ZrCu2Zn in Fm-3m, No. 225, geometry optimized at the r²SCAN level | r2SCAN + Boltzmann transport with a constant mean free path (remark: this method missed its lab check) | apparent carrier concentration from the magnitude of the mean Hall coefficient at 295 K 1.81 ×10²² cm⁻³ | Hall mobility μH at 295 K per nanometer of mean free path 2.28 cm²/(V s)